Compound & Symmetry & System & Method & Remark & Result \\
\hline
3C-silicon carbide & - & cobalt-for-silicon substitution (CoSi), 1E20 defects/cc, defect charge +1, free-carrier scattering off & PBEsol (partly with r2SCAN force constants) + T-matrix and Boltzmann transport & the same calculation in r2SCAN missed its lab check on dopants that give free carriers; the defect's scattering is probably a little low; from a small supercell, whose images affect the defect strongly & avg. phonon-defect scattering rate (ΔIFC only, f = 2 THz) 0.066 ns⁻¹; avg. phonon-defect scattering rate (ΔIFC only, f = 3 THz) 0.36 ns⁻¹; avg. phonon-defect scattering rate (ΔIFC only, f = 4 THz) 1.2 ns⁻¹; avg. phonon-defect scattering rate (ΔIFC only, f = 6 THz) 6.2 ns⁻¹; avg. phonon-defect scattering rate (ΔIFC only, f = 8 THz) 37 ns⁻¹; avg. phonon-defect scattering rate (ΔIFC only, f = 12 THz) 50 ns⁻¹ \\
zinc-blende boron phosphide & - & fluorine-for-phosphorus substitution (FP), charge state +1, 1 unpaired electron, off-center F, free-carrier scattering neglected, defect concentration 1×10²⁰ cm⁻³ & HSE06 (partly with r2SCAN force constants) + T-matrix and Boltzmann transport & the same calculation in r2SCAN missed its lab check on dopants that give free carriers; leaves out scattering by the defect's spin or reorientation; from a small supercell, whose images affect the defect strongly & avg. phonon-defect scattering rate (ΔIFC only, f = 1.5 THz) 0.41 ns⁻¹; avg. phonon-defect scattering rate (ΔIFC only, f = 2 THz) 1.7 ns⁻¹; avg. phonon-defect scattering rate (ΔIFC only, f = 3 THz) 89 ns⁻¹; avg. phonon-defect scattering rate (ΔIFC only, f = 4 THz) 54 ns⁻¹; avg. phonon-defect scattering rate (ΔIFC only, f = 6 THz) 140 ns⁻¹; avg. phonon-defect scattering rate (ΔIFC only, f = 8 THz) 150 ns⁻¹ \\
rutile SnO2 & P42/mnm & Mg on Sn's site, charge -2, no free-carrier scattering, 1e20 defects/cm³ & HSE06 (partly with r2SCAN force constants) + T-matrix and Boltzmann transport & the same calculation in r2SCAN missed its lab check on dopants that give free carriers; the defect's scattering is probably a little low & avg. phonon-defect scattering rate (ΔIFC only, f = 1.5 THz) 0.48 ns⁻¹; avg. phonon-defect scattering rate (ΔIFC only, f = 2 THz) 1.7 ns⁻¹; avg. phonon-defect scattering rate (ΔIFC only, f = 3 THz) 23 ns⁻¹; avg. phonon-defect scattering rate (ΔIFC only, f = 4 THz) 58 ns⁻¹; avg. phonon-defect scattering rate (ΔIFC only, f = 6 THz) 77 ns⁻¹; avg. phonon-defect scattering rate (ΔIFC only, f = 8 THz) 79 ns⁻¹ \\
zinc-blende gallium arsenide & F-43m, #216 & silicon-for-gallium substitution (SiGa), 1E20 defects/cc, defect charge +1, free-carrier scattering off & PBEsol (partly with r2SCAN force constants) + T-matrix and Boltzmann transport & the same calculation in r2SCAN missed its lab check on dopants that give free carriers; the defect's scattering is probably a little low & avg. phonon-defect scattering rate (ΔIFC only, f = 0.5 THz) 0.0021 ns⁻¹; avg. phonon-defect scattering rate (ΔIFC only, f = 1 THz) 0.042 ns⁻¹; avg. phonon-defect scattering rate (ΔIFC only, f = 1.5 THz) 0.75 ns⁻¹; avg. phonon-defect scattering rate (ΔIFC only, f = 2 THz) 7.5 ns⁻¹; avg. phonon-defect scattering rate (ΔIFC only, f = 3 THz) 26 ns⁻¹; avg. phonon-defect scattering rate (ΔIFC only, f = 4 THz) 1.2 ns⁻¹ \\
wurtzite aluminum nitride & - & germanium-for-aluminum substitution (GeAl), 1E20 defects/cc, defect charge +1, free-carrier scattering off & HSE06 (partly with r2SCAN force constants) + T-matrix and Boltzmann transport & the same calculation in r2SCAN missed its lab check on dopants that give free carriers; the defect's scattering is probably a little low & avg. phonon-defect scattering rate (ΔIFC only, f = 2 THz) 0.014 ns⁻¹; avg. phonon-defect scattering rate (ΔIFC only, f = 3 THz) 0.090 ns⁻¹; avg. phonon-defect scattering rate (ΔIFC only, f = 4 THz) 0.29 ns⁻¹; avg. phonon-defect scattering rate (ΔIFC only, f = 6 THz) 1.6 ns⁻¹; avg. phonon-defect scattering rate (ΔIFC only, f = 8 THz) 8.9 ns⁻¹; avg. phonon-defect scattering rate (ΔIFC only, f = 12 THz) 11 ns⁻¹ \\
α-aluminum oxide & - & hafnium-for-aluminum substitution (HfAl), charge-neutral paramagnetic centers with 1 unpaired electron, N_def = 1×10^20 cm^-3 & HSE06 (partly with r2SCAN force constants) + T-matrix and Boltzmann transport & the same calculation in r2SCAN missed its lab check; leaves out scattering by the defect's spin or reorientation; the force constants are rough & avg. phonon-defect scattering rate (ΔIFC only, f = 2 THz) 1.1 ns⁻¹; avg. phonon-defect scattering rate (ΔIFC only, f = 3 THz) 7.2 ns⁻¹; avg. phonon-defect scattering rate (ΔIFC only, f = 4 THz) 38 ns⁻¹; avg. phonon-defect scattering rate (ΔIFC only, f = 6 THz) 110 ns⁻¹; avg. phonon-defect scattering rate (ΔIFC only, f = 8 THz) 110 ns⁻¹; avg. phonon-defect scattering rate (ΔIFC only, f = 12 THz) 120 ns⁻¹ \\
zinc-blende GaP & F-43m & V on Ga's site, neutral, 2 unpaired electrons, 1e20 defects/cm³ & HSE06 (partly with r2SCAN force constants) + T-matrix and Boltzmann transport & the same calculation in r2SCAN missed its lab check; leaves out scattering by the defect's spin or reorientation; from a small supercell, whose images affect the defect strongly & avg. phonon-defect scattering rate (ΔIFC only, f = 0.5 THz) 0.0081 ns⁻¹; avg. phonon-defect scattering rate (ΔIFC only, f = 1 THz) 0.14 ns⁻¹; avg. phonon-defect scattering rate (ΔIFC only, f = 1.5 THz) 0.88 ns⁻¹; avg. phonon-defect scattering rate (ΔIFC only, f = 2 THz) 3.6 ns⁻¹; avg. phonon-defect scattering rate (ΔIFC only, f = 3 THz) 22 ns⁻¹ \\
cubic boron arsenide & - & carbon interstitial (C_i), 1 × 10²⁰ cm⁻³ defects in the +1 charge state, 1 unpaired electron each, excluding scattering by free carriers & HSE06 (partly with r2SCAN force constants) + T-matrix and Boltzmann transport & the same calculation in r2SCAN missed its lab check on dopants that give free carriers; leaves out scattering by the defect's spin or reorientation; from a small supercell, whose images affect the defect strongly & avg. phonon-defect scattering rate (ΔIFC only, f = 1.5 THz) 0.72 ns⁻¹; avg. phonon-defect scattering rate (ΔIFC only, f = 2 THz) 2.9 ns⁻¹; avg. phonon-defect scattering rate (ΔIFC only, f = 3 THz) 33 ns⁻¹; avg. phonon-defect scattering rate (ΔIFC only, f = 4 THz) 93 ns⁻¹; avg. phonon-defect scattering rate (ΔIFC only, f = 6 THz) 45 ns⁻¹; avg. phonon-defect scattering rate (ΔIFC only, f = 8 THz) 32 ns⁻¹ \\
wurtzite ZnO & P63mc & C on Zn's site, charge +2, C relaxed off the site, no free-carrier scattering, 1e20 defects/cm³ & r2SCAN + T-matrix and Boltzmann transport & this method missed its lab check on dopants that give free carriers; the defect's scattering is probably a little low; the longest shear waves are probably too slow; rough, as an atom is too loosely held to be harmonic & avg. phonon-defect scattering rate (ΔIFC only, f = 0.5 THz) 0.48 ns⁻¹; avg. phonon-defect scattering rate (ΔIFC only, f = 1 THz) 19 ns⁻¹ \\
indium gallium zinc oxide (ZnInGaO4) & R3m, #160 & lithium-for-zinc substitution (LiZn), ordered model, q = -1, n_def = 1×10²⁰ cm⁻³, without phonon-carrier scattering & PBEsol (partly with r2SCAN force constants) + T-matrix and Boltzmann transport & the same calculation in r2SCAN missed its lab check on dopants that give free carriers; the defect's scattering is probably a little low; the real, disordered material conducts heat much less well & avg. phonon-defect scattering rate (ΔIFC only, f = 0.5 THz) 0.0023 ns⁻¹; avg. phonon-defect scattering rate (ΔIFC only, f = 1 THz) 0.048 ns⁻¹; avg. phonon-defect scattering rate (ΔIFC only, f = 1.5 THz) 0.31 ns⁻¹; avg. phonon-defect scattering rate (ΔIFC only, f = 2 THz) 2.0 ns⁻¹; avg. phonon-defect scattering rate (ΔIFC only, f = 3 THz) 13 ns⁻¹; avg. phonon-defect scattering rate (ΔIFC only, f = 4 THz) 40 ns⁻¹ \\
hexagonal gallium nitride & - & zirconium-for-gallium substitution (ZrGa), 1E20 defects/cc, defect charge +1, free-carrier scattering off & HSE06 (partly with r2SCAN force constants) + T-matrix and Boltzmann transport & the same calculation in r2SCAN missed its lab check on dopants that give free carriers; the defect's scattering is probably a little low; from a small supercell, whose images affect the defect strongly & avg. phonon-defect scattering rate (ΔIFC only, f = 1 THz) 0.088 ns⁻¹; avg. phonon-defect scattering rate (ΔIFC only, f = 1.5 THz) 0.46 ns⁻¹; avg. phonon-defect scattering rate (ΔIFC only, f = 2 THz) 1.5 ns⁻¹; avg. phonon-defect scattering rate (ΔIFC only, f = 3 THz) 9.5 ns⁻¹; avg. phonon-defect scattering rate (ΔIFC only, f = 4 THz) 40 ns⁻¹; avg. phonon-defect scattering rate (ΔIFC only, f = 6 THz) 15 ns⁻¹ \\
diamond-cubic Ge & Fd-3m & Ga on Ge's site, charge -1, no free-carrier scattering, 1e20 defects/cm³ & r2SCAN + T-matrix and Boltzmann transport & this method missed its lab check on dopants that give free carriers & avg. phonon-defect scattering rate (ΔIFC only, f = 0.5 THz) 0.0029 ns⁻¹; avg. phonon-defect scattering rate (ΔIFC only, f = 1 THz) 0.050 ns⁻¹; avg. phonon-defect scattering rate (ΔIFC only, f = 1.5 THz) 0.34 ns⁻¹; avg. phonon-defect scattering rate (ΔIFC only, f = 2 THz) 4.9 ns⁻¹; avg. phonon-defect scattering rate (ΔIFC only, f = 3 THz) 7.8 ns⁻¹; avg. phonon-defect scattering rate (ΔIFC only, f = 4 THz) 2.0 ns⁻¹ \\